First-principles data

| formula | space group | case | functional | remark | result |
|---|---|---|---|---|---|
| SnMgO2 | P2_1/m, monoclinic | -1.5% biaxial strain in (001), no Poisson relaxation | PET-OMAD-S (machine-learned potential) | - | strain energy Es 1.547 meV/atom; average of the two in-plane principal stresses (tension taken as positive) -1.111 GPa |
| W2S3Se | Pmm2 | -1% uniaxial strain along [001] | PET-OMAD-S+D3(BJ) (machine-learned potential) | without LO-TO splitting | highest-frequency Γ mode without LO–TO splitting 432 1/cm |
| La2TaSbO8 | Cm, monoclinic | (010) plane strained biaxially by +2% | HSE06+D3(BJ) | - | computed energy gap 4.71 eV |
| KAg2TaS4 | I-42m | - | DFT (PBE) | - | GH 6.90 GPa; Hill Young's modulus EH 19.32 GPa; C11 53.37 GPa; C12 40.42 GPa; C13 30.30 GPa |